Simulation summary

Crystal; System; Theory; Remark; Internal Ni-N bond length of the adsorbate [Å]; d_max(C-N) within the adsorbate [Å]
Ni(dmap) adsorbed on Ni/Si-terminated NiSi(111) precovered with 10.4 O per nm²; 1.16 nm² cell, dmap: 1-dimethylamino-2-propoxide; rev-vdW-DF2; "the surface itself rearranges; the layer rearranges into a lower form than its reference; the layer has a lower arrangement that the search missed; the search may have missed a lower arrangement of the layer; may include a further rebuilding of the surface"; 2.06; 1.50